Simulation summary

1. first intermediate in the aqueous cleavage of the Si-N bond of Si(OH)3-NH2 (a cluster model of silicon nitride) by water (helped by NH4⁺), 3 further explicit waters, etchant at 1 mol/L, associative path; at this point: adduct: ωB97M-V/SMD//B3LYP-D4 Si-N Wiberg bond order (bond to the leaving group) 0.45, intrinsic atomic orbital charge on the central Si 1.87 e, intrinsic atomic orbital charge on the leaving N -0.77 e
2. electron-impact fragmentation of GeH3Br gas into the cation GeH2Br⁺ and the atomic anion H⁻: B2GP-PLYP-D3(BJ)//ωB97X-D3(BJ) (remark: not checked against measurements) thermochemical threshold energy at 0 K 10.72 eV